Task: estimate the r2SCAN result for cubic Hf [No. 229].
Answer: density of states within about 0.4 eV of the Fermi level 1.856 states/eV per atom, elastic constant C11 59.30 GPa, elastic constant C12 121.8 GPa and elastic constant C44 54.65 GPa